First-principles data

[r2SCAN] cubic Ni2Zn3Ge (Fd-3m): shear modulus = 54 GPa, Young's modulus = 143 GPa
[G0W0@r2SCAN (with r2SCAN's spin-orbit coupling added)] Mg9Zn2As4Te5 (R-3m): theoretical least direct gap by G0W0 with spin-orbit coupling = 2.02 eV, theoretical excess of the least direct gap over the band gap by G0W0 with spin-orbit coupling = 0.72 eV
[r2SCAN] (210)-oriented orthorhombic Y2Au surface (Pnma): surface energy = 1.2 J/m²
[HSE06+D3] AgIn3P2Se2 (P-4m2): theoretical band gap = 1.1 eV
[r2SCAN] monoclinic Pd2SbAs2P (P21): bulk modulus = 117 GPa
[r2SCAN] tetragonal Li8MgNi (P4mm): shear modulus = 10 GPa, Young's modulus = 25 GPa
[r2SCAN+U] monoclinic GaMoO3 (C2/c) (remark: without LO-TO splitting): top optical phonon = 797 cm⁻¹
[r2SCAN] triclinic Zn11SnTe8Se4 (P1): electronic permittivity by r2SCAN = 8.15